DFT results

Within PBEsol, the (100) surface of CrMn2Se3 (space group Immm) (7.4 Å film) is found to have a D(E) averaged from about 0.2 eV below to about 0.2 eV above E_F of 0.584 states/eV per atom, an electron spin polarization in an energy window around E_F of 2.59 % and a highest spin moment of any atom of 4.091 μ_B. Within PBE, the (001) surface plane of TiGeSi (space group No. 15) (10.8-Å-thick slab) is found to have a D(E) averaged from about 0.2 eV below to about 0.2 eV above E_F of 0.655 states/eV per atom. The (110) surface plane of L10 FePt (space group No. 123) (5.7-Å-thick slab) was studied in PBE, where its D(E) averaged from about 0.2 eV below to about 0.2 eV above E_F equals 0.982 states/eV per atom, its electron spin polarization in an energy window around E_F equals -51.76 % and its highest spin moment of any atom equals 3.151 μ_B. The (101) surface of Pt3Al (space group I4/mcm) (8.9 Å film) was studied in PBE, where its D(E) averaged from about 0.2 eV below to about 0.2 eV above E_F equals 0.866 states/eV per atom. TaNbN2 (space group P-6m2) was studied in PBEsol (remark: doubtful), where its D(E) averaged from about 0.2 eV below to about 0.2 eV above E_F equals 0.069 states/eV per atom. Within rev-vdW-DF2, an atomically thin sheet of tetragonal FeTe (space group No. 129) (3 ML) is found to have a D(E) averaged from about 0.2 eV below to about 0.2 eV above E_F of 0.665 states/eV per atom, an electron spin polarization in an energy window around E_F of 10.73 % and a highest spin moment of any atom of 2.032 μ_B. Within LDA (VWN), the (11-20) surface of θ-TaN (space group P-6m2) (8.8 Å film) is found to have a D(E) averaged from about 0.2 eV below to about 0.2 eV above E_F of 0.516 states/eV per atom. The (010) surface plane of NbHfN2 (space group No. 12) (7.7-Å-thick slab) was studied in r2SCAN, where its D(E) averaged from about 0.2 eV below to about 0.2 eV above E_F equals 0.535 states/eV per atom. Within PBE, RuB2 (space group Pmmn) is found to have a D(E) averaged from about 0.2 eV below to about 0.2 eV above E_F of 0.211 states/eV per atom. Within r2SCAN, the (10-10) surface of TaMo3N4 (space group P-3m1) (7.4 Å film) is found to have a D(E) averaged from about 0.2 eV below to about 0.2 eV above E_F of 0.536 states/eV per atom. Within PBE, the (100) surface of YAlSi (space group Cmcm) (8.0 Å film) is found to have a D(E) averaged from about 0.2 eV below to about 0.2 eV above E_F of 0.473 states/eV per atom. The (111) surface of L12 Cu3Au (space group Pm-3m) (8.8 Å film) was studied in PBE (remark: doubtful), where its D(E) averaged from about 0.2 eV below to about 0.2 eV above E_F equals 0.206 states/eV per atom.